Computed values

Formula & Symmetry & Case & Theory & min. optical phonon freq. at Γ (imag. as negative) [cm-1] \\
\hline
Sn$_{7}$C & Pmm2 & - & PBEsol & 31.52 \\
CdZn$_{3}$Se$_{3}$Te & P3m1 & uniaxial [11$\bar{2}$0] strain of -0.75% & optPBE-vdW & 25.87 \\
RuAl$_{2}$ & Fddd & - & rev-vdW-DF2 & 126.7 \\
CsNa$_{2}$Bi & Pmmn & uniaxial [010] strain of -1% & r2SCAN & 36.45 \\